Al2Pd9Ti in P4/mmm, tetragonal, neutral vacancy on the Pd sublattice (VPd) (site 2 of 4), 48-atom simulation cell, with respect to the elemental phases by HSE06 (remark: doubtful: it includes the strain energy of another functional's geometry) → formation enthalpy 1.28 eV
PbBaCl4 in P4/mmm, tetragonal, (101) slab, 12.2 Å slab by PET-OMat-S (machine-learned potential) → surface energy σ 0.14 J m⁻²
La4Ir3Cu in Pmm2, neutral La-on-Ir antisite (site 1 of 3), 32-atom cell, from the pure elements by r²SCAN → formation enthalpy 1.49 eV
Nb8B3C in C2/m, monoclinic by MACE-MPA-0 (machine-learned potential) → modulus of rigidity (Hill average) 46.89 GPa, VRH Young's modulus 131.2 GPa, largest normal-mode wavenumber at the simulation cell's Brillouin-zone center 577.1 cm⁻¹, mixing enthalpy with respect to Pnnm Nb2C and Pnnm Nb2B -2.385 meV per atom, Poisson's ratio ν_H in the Hill approximation 0.399, polycrystalline longitudinal elastic wave velocity v_l 6.081 km s⁻¹
RbGaBr6 in P1, S substituting for Br (site 3 of 6), 1 in 18 by GAM → calculated widest band gap in the vicinity of the Fermi level 1.025 eV, calculated occupied-unoccupied gap 0.815 eV
CoZr2Si2 in C2/m, monoclinic by HSE06 → average DOS within approximately ±0.2 eV of the Fermi level 0.480 states/eV per atom
TaMoS3Se in Pmc21, sheet, 1 layer by r²SCAN (remark: doubtful) → work function φ 6.07 eV
Mo2UO6 in C2/m, monoclinic by PBEsol → average distance from Mo to its 6 nearest neighbors 2.029 Å
Pt9Ti2Zr in P-3m1, trigonal by MACE-MPA-0 (machine-learned potential) → volume per atom 15.8 Å^3/atom
K2IrCl2Br4 in C2/m, (001) surface, 11.7 Å film by PBEsol → average DOS within approximately ±0.2 eV of the Fermi level 0.748 states/eV per atom, DOS spin polarization near E_F -53.42 %, max. atomic spin moment m_s 0.503 Bohr magnetons
Ga3BN3P in P3m1, trigonal, (11-20) slab, 7.9 Å slab by vdW-DF2 (remark: doubtful: it includes the strain energy of another functional's geometry) → surface energy σ 1.28 J m⁻²
ZnRu4Ti5 in P4/mmm, tetragonal, (101) slab, 9.0 Å slab by LDA (remark: doubtful: it includes the strain energy of another functional's geometry) → surface energy σ 3.27 J m⁻²
Sn4VS5Se5 in P3m1, trigonal, neutral interstitial Li (Li_i), 45-atom simulation cell, with respect to the elemental phases by PET-OMat-S (machine-learned potential) (remark: doubtful: it includes the strain energy of another functional's geometry) → formation enthalpy -1.56 eV
Al6Cu3Ru in P3m1, trigonal, Pb substitutional on Al (PbAl) (site 1 of 6), sublattice concentration 1/18 by r²SCAN → average DOS within approximately ±0.4 eV of the Fermi level 0.208 states/eV per atom
PdTeI in P42/mmc, tetragonal, (001) slab, 8.4 Å slab by r²SCAN+SOC (remark: doubtful: it includes the strain energy of another functional's geometry) → surface energy σ 0.19 J m⁻²
L12 Cu3Ag in Pm-3m, cubic, (111) slab, 4.3 Å slab by r²SCAN (remark: doubtful) → work function φ 4.69 eV
Pt5Ru in P4/mmm, tetragonal, (110) slab, 5.8 Å slab by HSEsol (remark: doubtful) → average DOS within approximately ±0.2 eV of the Fermi level 0.889 states/eV per atom
Pt6Fe in Immm, orthorhombic by PBEsol → volumetric mass density 19.91 g/cm3, mean nearest-neighbour distance 2.691 Å, a 2.736 Å, b-axis lattice constant 3.856 Å, c 19.39 Å, average distance from Pt to its 12 nearest neighbors 2.750 Å
Ni2HfSi2 in I4/mmm, tetragonal, Zn substitutional on Si (ZnSi), sublattice concentration 1/10 by HSE06 (remark: doubtful: it includes the strain energy of another functional's geometry) → substitution energy E_sub 1.89 eV
H2Ti6O13 in C2/m, monoclinic by r²SCAN+D3(BJ) → calculated widest band gap in the vicinity of the Fermi level 3.480 eV, calculated occupied-unoccupied gap 3.480 eV
Sb2Te3 in Fdd2, orthorhombic, (100) slab, 9.9 Å slab by LDA → work function φ 4.60 eV [lab value: Sb2Te3 (R-3m): work function 4.45 eV]
Ba2V3O9 in P21, La substituting for Ba (10-fold site), 1 in 4 by HISS (remark: doubtful) → calculated widest band gap in the vicinity of the Fermi level 2.415 eV, calculated occupied-unoccupied gap 2.415 eV
Cs2TlVSe4 in I-42m, (001) surface, 11.5 Å film by PBEsol → surface energy σ 0.20 J m⁻²
InHf5 in P4/mmm, tetragonal, Ti substitutional on Hf (TiHf) (site 3 of 3), sublattice concentration 1/20 by r²SCAN+SOC → average DOS within approximately ±0.4 eV of the Fermi level 1.000 states/eV per atom
InGa7Te4S4 in P3m1, As substituting for Te (site 2 of 4), 1 in 12 by r²SCAN+D3(BJ) → substitution energy E_sub 0.90 eV
GaCu2La2 in C2/m, monoclinic, neutral Ga-on-Cu antisite defect (GaCu), 35-atom simulation cell, with respect to the elemental phases by HSE06 (remark: doubtful: it includes the strain energy of another functional's geometry) → formation enthalpy -0.74 eV
Ag2CdGeS4 in I-42m, Mn substituting for Ag, 1 in 8 by LDA (remark: doubtful: the moment doesn't fit the electron count, so bands are partly filled on this k-mesh) → calculated occupied-unoccupied gap 0.000 eV
RhRu4Ti5 in P4/mmm, tetragonal, (101) slab, 12.0 Å slab by PBEsol → work function φ 3.81 eV
AgRuO4 in C2/c, monoclinic by AM05 → average DOS within approximately ±0.4 eV of the Fermi level 0.495 states/eV per atom
InPt2Ca2 in C2/c, monoclinic, (010) slab, 11.3 Å slab by PBEsol → work function φ 3.42 eV
La3YSc2O9 in Cm, neutral Sc vacancy (4-fold site), 45-atom cell by HSE06 → mean outward displacement of first-shell atoms from the defect site 0.286 Å, maximum host-atom displacement 1.159 Å
ordered PtS0.6Se1.2Te0.2 in P3m1, trigonal, neutral interstitial Li (Li_i), simulation box of 45 atoms by LDA → average DOS within approximately ±0.4 eV of the Fermi level 0.306 states/eV per atom